Simulation summary

* reaction C6H6* → CHCHCHCHCHCH* on Rh(100): harmonic transition-state theory on RPBE//rev-vdW-DF2 log10 of the forward rate coefficient in s⁻¹ at 200 °C -4.1, log10 of the forward rate coefficient in s⁻¹ at 300 °C -1.1, log10 of the forward rate coefficient in s⁻¹ at 400 °C 0.9, log10(k_−1/s⁻¹), reverse step, T = 300 °C 5.9, log10 of the reaction probability per incident gas molecule at 300 °C -7.5